Crystal & Case & Method & Remark & Result \\
\hline
Ru(0001) with 1 ML of H in fcc sites & surface Ru atom (bonded to 2 H and 9 Ru; level with the adsorbate-free surface's top heavy atom; one of 3 alike) beside reacted CF3 (turned into CHF3 (with H from the slab, with no bond to the surface)), coverage 0.99 per nm² & RPBE ΔSCF on r2SCAN+rVV10 geometries & its lab check passed, but had no case like this; other products may be lower & BE(Ru 3d5/2) relative to the Fermi edge with single-line experimental calibration 279.75 eV; XPS chemical shift of Ru 3d5/2 from the substrate component -0.24 eV \\
bare (110) face of RuAl & surface Ru atom (bonded to H, 6 Al and 4 Ru; level with the adsorbate-free surface's top heavy atom) beside intact adsorbed AlEt3, coverage 1.00 per nm² & RPBE ΔSCF on r2SCAN+rVV10 geometries & its lab check passed, but had no case like this; its calibration, in a metal, may not carry over & BE(Ru 3d5/2) relative to the Fermi edge with single-line experimental calibration 278.67 eV \\